Calculations on C₂In₄SeSn (#187) with PET-OMat-S (machine-learned potential) yield a formation enthalpy of 0.58 eV/atom.
Calculations on ReTaTe₄ (#59) with rev-vdW-DF2 yield a lattice parameter a of 3.571 Å, a unit cell dimension b of 14.09 Å, a lattice constant c of 6.154 Å, a ρ_calc of 9.414 g/cm3 and a mean nearest-neighbour (NN) spacing of 2.726 Å.
With DFT-LDA, we obtain for Sb3S4 (R-3m) a density of states N(E) averaged over approximately EF ± 0.2 eV of 0.394 states/eV per atom.
With MACE-MPA-0 (machine-learned potential), we obtain for Al₃CuNiPdZr₃ (#174) (+1.5% biaxial strain in the (11-20) plane, other dimensions held) a total energy per atom referenced to zero strain of 6.096 meV/atom and an average in-plane normal stress (+ tensile, − compressive) of 3.723 GPa.
With r2SCAN meta-GGA, we obtain for Co₃Ni₄RuSi₄ (#2) a lattice parameter a of 6.282 Å, a unit cell dimension b of 6.284 Å, a lattice constant c of 7.871 Å, a ρ_calc of 7.946 g/cm3, a mean nearest-neighbour (NN) spacing of 2.283 Å and a distance from silicon to the closest atom in its first coordination shell of 2.241 Å.
Calculations on Al₂O₆SnZn (#146) with r2SCAN meta-GGA yield a strong-absorption onset (α = 10 μm⁻¹) of 4.725 eV, a reflectance at 589 nm of 9.962 %, a refractive index at a wavelength of 589 nm of 1.922, an optical extinction coefficient at a wavelength of 589 nm of 0.000, a refractive index at a wavelength of 193 nm of 2.021 and an optical extinction coefficient at a wavelength of 193 nm of 0.317.
With DFT (PBEsol), we obtain for Br₂Cl₄Rb₂Te (#139) a computed minimum vertical band gap of 2.468 eV.
With PET-OMat-S (machine-learned potential), we obtain for MnSe₈Ti₄ (#12) a formation enthalpy of -1.06 eV/atom.
With PBEsol+SOC, we obtain for YCuO3 (Pm-3m) (on the lattice of LaCuO3) a density of states N(E) averaged over approximately EF ± 0.2 eV of 0.219 states/eV per atom.
Calculations on CoCuO₇P₂ (#5) with r2SCAN0 yield a total magnetic moment per atom of 0.36 μ_B/atom.
Calculations on Ga₂NP (#31) with r2SCAN meta-GGA yield a formation enthalpy of -0.36 eV/atom.
Calculations on GaNiO₃ (#194) (on the lattice of MnGaO3) with HSE06 hybrid DFT yield a computed E_gap of 0.00 eV.